Within PET-OMAD-S (machine-learned potential), Ag<sub>3</sub>Al<sub>7</sub> [C2/m] is found to have an arithmetic mean of the Voigt and Reuss shear moduli of 26.49 GPa, a Young's modulus (Voigt–Reuss–Hill average) of 72.41 GPa, a Poisson's ratio from the Hill-averaged bulk and shear moduli of 0.367, a polycrystalline longitudinal sound velocity of 4.897 km s⁻¹, a S-wave velocity of the polycrystalline material of 2.248 km s⁻¹ and a Θ<sub>D</sub> (elastic) of 297.8 K.
RbKSrCr<sub>2</sub>O<sub>8</sub> [R3m] was studied in r2SCAN, where its effective mass of electrons equals 2.98 m0.
Within r2SCAN, Zr<sub>2</sub>In<sub>9</sub> [P-3] is found to have an a of 6.221 Å and a c-axis length of 7.933 Å.
Fe substituting for Ni in CoNiAl6 [P-6m2] (1 in 4) was studied in r2SCAN, where its substitution energy equals -0.22 eV.
Within PBEsol, BaHfAs<sub>2</sub> [P6<sub>3</sub>/mmc] is found to have a near-Fermi-level density of states (DOS, window half-width ≈ 0.4 eV) of 0.200 states/eV per atom.
Sn substituting for Al in Heusler TiCo2Al [Fm-3m] (1 in 8) was studied in r2SCAN, where its near-Fermi-level density of states (DOS, window half-width ≈ 0.4 eV) equals 0.332 states/eV per atom, its spin polarization around the Fermi energy equals 82.70 %, its total spin moment m<sub>s</sub> of the cell equals 9 μ_B and its highest spin magnetic moment among all atomic sites equals 0.987 μ_B.
Pd<sub>2</sub>Au<sub>8</sub>Ag [C2/m] was studied in r2SCAN, where its mean Au–neighbor distance (12 nearest neighbors) equals 2.890 Å.
Within HSE06, the (010) surface of Sc6GeTe5 [C2/m] (6.1 Å film) (remark: doubtful: it includes the strain energy of another functional's geometry) is found to have a surface energy per unit area of 0.62 J/m².
Lanthanum-site hafnium (Hf<sub>La</sub>) in LaPd<sub>4</sub>Al [Cmmm] (1 in 6) was studied in BEEF-vdW, where its near-Fermi-level density of states (DOS, window half-width ≈ 0.4 eV) equals 0.415 states/eV per atom.
Within optB88-vdW, Co<sub>3</sub>Cu<sub>4</sub> [R3] is found to have a net magnetization of 0.63 μB per atom.
Within HSEsol, the (010) surface of K2BeO2 [P21/c] (5.7 Å film) is found to have a valence band maximum below the vacuum level of 3.48 eV.
Within r2SCAN, RbSc<sub>5</sub>Te<sub>8</sub> [C2/m] (remark: doubtful) is found to have an effective mass of electrons of 0.55 m0.
La<sub>2</sub>Ru<sub>4</sub>AlIn<sub>3</sub>B<sub>2</sub> [I4mm] was studied in PBEsol, where its near-Fermi-level density of states (DOS, window half-width ≈ 0.4 eV) equals 0.424 states/eV per atom and its mixing energy relative to LaRu<sub>2</sub>Al<sub>2</sub>B and LaRu<sub>2</sub>In<sub>2</sub>B in the P4/mmm structure equals -1.541 meV per atom.
Within HSE06, PdAu<sub>12</sub>In<sub>6</sub> [R-3] (remark: doubtful: it includes the strain energy of another functional's geometry) is found to have a formation energy from the elements of -0.17 eV/atom.
Hf<sub>5</sub>MoRu<sub>4</sub> [P4/mmm] was studied in PBEsol, where its elastic tensor component C<sub>33</sub> equals 362.3 GPa, its elastic tensor component C<sub>44</sub> equals 82.60 GPa, its Poisson's ratio from the Hill-averaged bulk and shear moduli equals 0.298, its polycrystalline longitudinal sound velocity equals 4.895 km s⁻¹, its S-wave velocity of the polycrystalline material equals 2.624 km s⁻¹ and its Θ<sub>D</sub> (elastic) equals 341.0 K.
The (11-20) surface of Hg2ZnSe3 [P3m1] (6.3 Å film) was studied in HSE06, where its computed band gap E<sub>g</sub> equals 1.80 eV.